DFT results

* InAl3As4 (P-43m, #215), palladium-for-aluminum substitution, an ordered alloy: HSE06 distance from the Pd atom to its nearest neighbour, As (charge -2) 2.47 Å, displacement of the Pd atom from the lattice site (charge -2) 0.05 Å
* Al4Sb3As (P-43m, #215), palladium-for-aluminum substitution, an ordered alloy: DD-RSH-CAM distance from the Pd atom to its nearest neighbour, As (charge +1) 2.46 Å, displacement of the Pd atom from the lattice site (charge +1) 0.26 Å, distance from the Pd atom to its nearest neighbour, As (charge 0) 2.47 Å, displacement of the Pd atom from the lattice site (charge 0) 0.28 Å, distance from the Pd atom to its nearest neighbour, As (charge -2) 2.48 Å, displacement of the Pd atom from the lattice site (charge -2) 0.14 Å